First-principles data

crystal; case; theory; remark; change in the vacuum level from the unmodified surface, with potentials aligned deep in the slab [eV]
monolayer Cl-terminated Si(111) (one Cl per top Si atom) after uptake of a further 6.9 Cl atoms per nm²; cell area 1.15 nm²; r2SCAN+rVV10; "a rebuilt layer, which a real surface needn't reach; this method missed its lab check on level shifts"; 0.27